Calculated properties

r²SCAN+rVV10 run on CdSeSnTe (space group P6_3mc) finished: a = 4.258 angstrom, unit cell dimension c = 16.90 angstrom, mass density = 5.479 g/cc, avg. NN distance rNN = 2.755 angstrom
r²SCAN run on CdSb2Sn (space group Fdd2) finished: a = 9.289 angstrom, b = 9.290 angstrom, unit cell dimension c = 12.97 angstrom, mass density = 5.631 g/cc, avg. NN distance rNN = 2.830 angstrom